Simulation summary

PET-OMat-S (machine-learned potential) gives neutral N$_{i}$ in Ti$_2$V$_2$C$_3$N (space group No. 166) (32 atoms per supercell, pure elements as reference) a formation enthalpy of 3.8 eV.
HSE06 hybrid DFT predicts that Rh$_{Pt}$ in Fr$_2$PtH$_2$ (space group No. 139) (1 in every 5 substituted) has a computed energy gap between occupied and unoccupied states of 1.250 eV, a total magnetization of the cell of 1 μB and a maximum local spin moment of 0.663 μB.